DFT results

YOI (yttrium oxyiodide) (P4/nmm, tetragonal) was studied in PBE+D3(BJ), where its formation energy equals -3.0 eV/atom.
MnP-type chromium arsenide(010) (3.6 Å thick film) was studied in DFT (PBE), where its work function equals 5.1 eV.
The (110) surface of TaTi (Pm-3m) (11.6 Å film) was studied in MACE-MPA-0 (machine-learned potential), where its surface energy equals 1.8 J/m2.
Within SCAN, nickel-site platinum (PtNi) in Nb$_4$NiSi (P4/mcc, tetragonal) (1 out of 4) is found to have a density of states within about 0.4 eV of the Fermi level of 0.787 states/eV per atom.
Within r2SCAN+rVV10, α-molybdenum diboride (P6/mmm, hexagonal) is found to have a density of states within about 0.4 eV of the Fermi level of 0.481 states/eV per atom.
NaCl-type tin arsenide(001) (11.4 Å thick film) was studied in WC (remark: doubtful), where its density of states within about 0.2 eV of the Fermi level equals 0.492 states/eV per atom.
Within DFT (PBEsol), S substituting for I in Cs2PtIBr3 (Amm2) (1 in 4) is found to have a lattice constant a of 4.903 Å, a lattice constant b of 11.16 Å, a lattice constant c of 10.71 Å, a mean distance from the doped site to its nearest neighbour of 2.210 Å and a change in volume per atom of -0.846 %.
Within AM05, the (010) surface of Cd3SSeTe (Cm) (8.7 Å film) is found to have a surface energy of 0.3 J/m2.